formula, system, theory, remark, ⁷¹Ga C_Q [MHz]
amorphous InGaZnO4 (cooled at 3 K/ps), "Ga atom (bonded to 4 O; 3.72 Å from the defect) at an O vacancy (charge +2; the missing O was bonded to 3 In; nearest metals In at 2.2 Å, In at 2.3 Å, In at 2.4 Å, Zn at 2.8 Å and Ga at 3.4 Å)", HSE06 on r2SCAN geometries, such values missed their lab check; a learned potential made the glass; includes a lasting rearrangement of the glass, -23.2